Simulation summary

Crystal  Space group  Case  Theory  Calculated band gap [eV]
Hg2OTe  Cm  -  PBEsol  0.00
HfMo2VC4  P4/mmm  -  TM  0.00
NaLiBF<sub>5</sub>  C2/c, #15  -  evGW0@r²SCAN  12.60
Pt<sub>7</sub>Ni<sub>2</sub>  P-31m, #162  pressure: 2.5 GPa  HSEsol  0.00